First-principles data

Formula; Case; Theory; Remark; W 4f binding-energy shift in the initial-state approximation with respect to the mean peak position in the electrode interior [eV]
W(110)–monoclinic HfO2(010)–W(110) junction with O added at an areal density of 5.6 nm⁻²; model's only W atom bonded to nine W and one O in the electrode in a stack; PBEsol on r²SCAN geometries; "atoms' shifts narrowly missed their lab check; one small model of the interface"; 0.06